1. Mg7Cd24BeTe32 in Fmm2, (100) slab: DFT-r2SCAN surface energy 0.3 J/m2
2. Ni5Ge3 in C2/c, (131) surface, no spin: DFT-r2SCAN surface energy 1.5 J/m2
3. Mn3Pt5 in Cmmm, (110) slab: DFT-r2SCAN surface energy 2.1 J/m2
4. La3Pd6Ga2 in Im-3m, (100) slab: DFT-r2SCAN surface energy 1.2 J/m2
5. Cu16Cd7SnSi8Se24S8 in Cm, (11-2) slab: DFT-r2SCAN surface energy 0.4 J/m2
6. CrTe16Se7O56 in Cm, (20-1) slab, no spin: r²SCAN+rVV10 surface energy 0.3 J/m2
7. Cu2HgSiTe2Se2 in Fmm2, (111) surface: r²SCAN+rVV10 surface energy 0.5 J/m2
8. Ti2TaGe2 in P4/mbm, (211) slab: DFT-r2SCAN surface energy 1.9 J/m2